Simulation summary

| Compound | Space group | Case | Theory | Remark | Result |
|---|---|---|---|---|---|
| gallium antimonide | F-43m | Ga primary knock-on atom (PKA), PKA bonded to 4 Sb, 144-atom supercell, T = 0 K, recoil about 3° off [100] and 53° from the direction to a bonded neighbor, impact parameter 2.0 Å with the Sb atom 4.7 Å ahead | r2SCAN molecular dynamics | not checked against measurements; from the kinematics of one head-on collision with a free atom | threshold H ion energy for any lasting displacement damage 222 eV; threshold He ion energy for any lasting displacement damage 60.9 eV; threshold B ion energy for any lasting displacement damage 26.9 eV; threshold F ion energy for any lasting displacement damage 18.6 eV; threshold Ar ion energy for any lasting displacement damage 13.5 eV; threshold As ion energy for any lasting displacement damage 12.5 eV |
| wurtzite aluminum nitride | P63mc | Li_Al–Hf_Al complex, charge +1, spin 1, about Cs symmetry, nucleus: Al with 4 N at 1.87 to 1.89 Å, 1.89 Å from the atom with the most spin, mean of 2 alike, the higher in isotropic coupling's size of 2 such | r2SCAN on HSE06 geometries | - | ²⁷Al CQ 3.49 MHz; net spin within the atom's Voronoi cell -0.004 electrons |
| initially adsorbate-free 4H-SiC(11-20) bearing 11.2 adsorbed HCl per nm² | - | lateral cell area of 1.07 nm² | r2SCAN+rVV10 | a rebuilt layer, which a real surface needn't reach | mean Bader charge of lifted surface Si bonded to 2 Cl from the added atoms, before modification 2.74 e; mean Bader charge on the modified surface, lifted Si bonded to 2 added Cl 2.90 e; average pre-modification Si–C bond distance over the unbroken backbonds of lifted surface Si coordinated to 2 added Cl 1.762 Å; average post-modification Si–C bond distance over the unbroken backbonds of lifted surface Si coordinated to 2 added Cl 1.906 Å |
| Pd2Si | P-62m | (10-10) surface, Fe2P-type structure, 16.8 Å slab, relaxed in the 1×1 cell, cut between atomic planes 1.49 Å apart, with Pd and Si outermost on one side and Pd on the other, on the side cut with Pd and Si outermost, for the Si atom 0.12 Å below the outermost atom | DFT (r2SCAN) | may depend on the slab's thickness; the slab may have begun to change phase, so it may depend on the thickness | outward relaxation relative to the bulk-terminated position -0.08 Å; magnitude of the lateral shift from the unrelaxed bulk position 0.14 Å; Bader charge 0.83 e; d_min(Si-Pd) 2.38 Å |
| Mg adatom on free-standing monolayer 2H-MoSe2 | - | - | r2SCAN+rVV10 | such values missed their lab check | ε(2+/+) − Ev -0.61 eV; Ec − ε(2+/+) 2.18 eV; (+2/+1) transition level referenced to vacuum -6.19 eV; ε(+/0) − Ev 0.90 eV; Ec − ε(+/0) 0.67 eV; (+1/0) transition level referenced to vacuum -4.68 eV |
| alpha-aluminium oxide | - | point defect Ni_i, spin-polarized, total moment 1 μB at charge state -1 and 0 μB at charge state -2 | DFT (r2SCAN) | one charge is never the lowest (negative U); such energies were too low in their lab check | E_opt (vertical), electron photoionization to the conduction band from charge -2 2.93 eV; vertical photoluminescence energy for hole capture at charge -2 4.23 eV |
| F⁻-induced scission of the Si-Cl bond of the halogen-etched Si model cluster SiH(SiH3)2-Cl in water | - | 3 additional explicit water molecules, 1 M etchant, associative mechanism | DLPNO-CCSD(T)/CBS//B3LYP-D4 plus ωB97M-V/SMD solvation | this method missed its lab check; no saddle was found, so a constrained structure stands in for it | Gibbs energy of the Si–Cl cleavage transition state (TS2) at 25 °C measured from the reactants at infinite separation -25.6 kJ/mol |
| ZB gallium(III) arsenide | - | Ga_As–As_Ga complex, charge +1, spin 1/2, about Cs symmetry, nucleus: Ga with 1 Ga at 2.39 Å and 3 As at 2.45 to 2.47 Å, 2.39 Å from the atom with the most spin | PBEsol on HSE06 geometries | probably depends on the cell's size; sensitive to the k-mesh | net spin within the atom's Voronoi cell 0.004 electrons |
| vacuum-separated Hf0.5Zr0.5O2 (101) slab containing 6 cation planes and constructed from the tetragonal structure (space group P42/nmc) | - | indexed on a 3.6 × 3.6 × 5.2 Å cell, Hf and Zr in alternate planes, bare, 1 Ca for Hf and 1 O vacancy per 45 Å² cell, dopants in the outermost cation layer | LDA on r2SCAN+rVV10 geometries | the same calculation in r2SCAN+rVV10 missed its lab check; the doped film is only metastable; the doped film is only metastable with the dopants in the middle; includes a rearrangement of a face with the dopants in the middle | Ca segregation energy relative to the film centre, negative when favourable -1.433 eV per Ca |
| ZrSiO4 | I41/amd | P on Si's site next to Y on Zr's site, charge +1, spin 1/2, about Cs symmetry, nucleus: Si with 4 O at 1.59 to 1.69 Å, 1.69 Å from the atom with the most spin | r2SCAN on HSE06 geometries | - | net spin within the atom's Voronoi cell -0.013 electrons |
| amorphous In-Ga-O with In:Ga = 2:1 | - | O atom (bonded to 2 In and 2 Ga; 3.36 Å from the defect) at an O vacancy holding two H (charge +2; as one H on metal and a hydroxyl; the missing O was bonded to 2 In and 2 Ga; nearest metals Ga at 1.9 Å, In at 2.2 Å, In at 2.3 Å, Ga at 3.3 Å and Ga at 3.5 Å) | DFT (r2SCAN) | such values missed their lab check; a learned potential made the glass | ¹⁷O QCC (C_Q) -3.50 MHz; quadrupolar asymmetry 0.20 |
| an O vacancy near the interface of Al2SiO5 on GaN(0001) | - | 4.0 Å into the amorphous Al2SiO5 from interface 1, the Ga face, (0001), of GaN against Al2SiO5, at a site bonded to 2 Al + 1 Si | HISS | one site in one model; a nearby site is lower; a lower state of another sort isn't counted; includes a wider rearrangement of the stack; a lower structure may be missing; the same calculation in HSE06 missed its lab check | effective U for charge state +1 -1.37 eV |
| (111) face of bare gold | - | ordered monolayer of the phosphonic acid C11H26NO3P (R-PO(OH)2 → RPO3H* + ½ H2, R = 11-aminoundecyl) | BEEF-vdW on rev-vdW-DF2 geometries | not checked against measurements; without the herringbone reconstruction; a small difference, which magnifies errors | incremental reaction energy per added molecule (3.43 → 3.92 nm⁻², negative if exothermic) -0.1 eV; incremental reaction energy per added molecule (3.92 → 4.58 nm⁻², negative if exothermic) -0.7 eV |
| amorphous In-Ga-O with In:Ga = 1:5 | - | O atom (bonded to 1 In and 2 Ga at 1.84 to 2.12 Å), pristine structure from quench run 7 | LAK on r2SCAN geometries | such values missed their lab check; a learned potential made the glass | ¹⁷O QCC (C_Q) 3.36 MHz |
| a free-standing (111) film of 5 cation layers cut from polar orthorhombic (Pca21) HfO2 | - | polar axis c, with 2 × (O replaced by 2 F) on each face per 45 Å² cell | LDA on r2SCAN+rVV10 geometries | not checked against measurements; includes the effect of the field from its faces' net charge | surface excess energy per unit area, averaged over the top and bottom surfaces and referenced to the crystal and free HF and H2O at 0 K 0.096 J/m2 |
| GaN(0001), with three F for every four top Ga atoms | - | reaction Ga* + F* + HI(g) → GaI* + HF(g) at a top Ga atom (originally bonded to 3 N and 3 F), 1.40 nm² cell | rev-vdW-DF2//r2SCAN+rVV10 | not checked against measurements; the polar slab has an unscreened field | ligand uptake energy (negative = exothermic) -0.88 eV |
| otherwise clean 2×1-reconstructed Si(001) surface | - | reaction CH3* → CH2* + H* (decomposition of an adsorbed fragment; the group's H moves to a surface Si atom that is bonded to its site, and its C atom bonds to a surface Si atom that is bonded to its site) at neighbouring atoms of two dimers in one row (Si-CH3 and Si-H), periodic cell with a 2.36 nm² cross section | r2SCAN+rVV10 | a state with two lone dangling bonds may have a lower, spin-polarized form | newly formed H–Si bond distance in the final state 1.50 Å; newly formed C–Si bond distance in the final state 1.89 Å |
| Mg at the Σ5 symmetric tilt grain boundary with [001] tilt axis and (210) GB plane in bcc W | - | area per solute atom of 0.90 nm² | DFT (r2SCAN) | this method missed its lab check | E_seg at the most favorable segregation site, relative to a substitutional site in bulk W (negative if bound) -0.90 eV |
| a free-standing (110) film of 4 cation layers cut from α-PbO2-type (Pbcn) GeO2 | - | indexed on a 4.3 × 5.3 × 4.8 Å cell, with 3 H2O taken up on each face per 33 Å² cell | PBEsol on r2SCAN+rVV10 geometries | the same calculation in r2SCAN+rVV10 missed its lab check | specific surface energy (mean of both faces, relative to the crystal and free H2O at 0 K) -0.79 J/m2; integral adsorption energy per H2O, starting from the uncovered film (negative for exothermic uptake) -1.415 eV |
| La- and Ta-codoped o-ZrO2 (Pca2₁), La at 6.25% and Ta at 6.25% of the cation sublattice | - | ε = 0% (biaxial), (001) film, Zr28La2Ta2O64 SQS supercell, uniform P reversal, oxygen moving across the cation planes via a Pbcm structure | DFT (r2SCAN) | the same calculation in r2SCAN+rVV10 missed its lab check; real films switch at far lower fields | forward intrinsic coercive field (maximum-slope estimate from the switching path) 14.5 MV/cm; intrinsic coercive field for backward switching, from the steepest slope of the energy path 14.2 MV/cm |
| vapor-phase ligand metathesis of WF6 with Ga(CH3)3 giving W(CH3)F5 and Ga(CH3)2F | - | - | ωB97X-D3(BJ) | - | ΔSr(T = 298 K, P = 1 bar) 34.0 J/(mol K); zero-point vibrational energy contribution to the heat of reaction 1.3 kJ/mol |
| Cu | Fm-3m | ordered alloy with Bi on 1 of 16 Cu sites, neutral Cu15Bi cell of symmetry Im-3m, in tension along [110], other stresses relaxed | DFT (r2SCAN) | - | ΔV/V0 at 8.1% tensile strain 1.1 %; ΔV/V0 at 8.8% tensile strain 1.1 %; ΔV/V0 at 10% tensile strain 0.9 % |
| amorphous SnO2 | - | reaction Sn-O + HBr → Sn-Br + H-O of one molecule with one Sn-O bond, at one 2.05 Å bond picked as typical, with the attacked Sn bonded to 6 O, and the leaving O to 3 Sn at angles of 102° and 130° to the bond | transition-state theory on r2SCAN+rVV10 | not checked against measurements; a learned potential made the glass; other bonds change too; the search is unsure in glasses with a metal; no tunnelling or back reaction | log10 of the reaction rate constant k in s⁻¹ at 400 °C, starting from the molecular precursor state beside the bond 12.6; log10 of the reaction rate constant k in s⁻¹ at 900 °C, starting from the molecular precursor state beside the bond 12.9 |
| a-In–Ga–Zn–O with cation ratio In:Ga:Zn = 1:4:1 | - | Ga atom (bonded to 5 O; 2.72 Å from the defect) at interstitial H (charge -1; as H on metal; nearest metals In at 1.8 Å, Ga at 2.2 Å, Ga at 2.5 Å, Ga at 2.7 Å and In at 2.8 Å) | DFT (r2SCAN) | not checked against measurements; a learned potential made the glass; usually not the lowest form at this charge; includes a lasting rearrangement of the glass; without the cell's charged background, about 0.2 eV higher per unit of positive charge; with the core hole its sign may differ | Ga 1s binding energy shift in the initial-state approximation, relative to the Ga mean in the pristine film 0.33 eV; initial-state ΔBE(Ga 1s) vs. the same atom without the defect 0.15 eV |